Calculations on an In atom (bonded to 5 O at 2.08 to 2.19 Å) in amorphous InGaZnO4 of low density (5.24 g/cm³) (defect-free, quenched sample 6) with DFT (r2SCAN) (remark: such values missed their lab check, which had only other elements; a learned potential made the glass; the sign means little, as η is near 1) yield a quadrupole coupling C_Q of ¹¹⁵In of -231 MHz and a field-gradient asymmetry η of 0.97.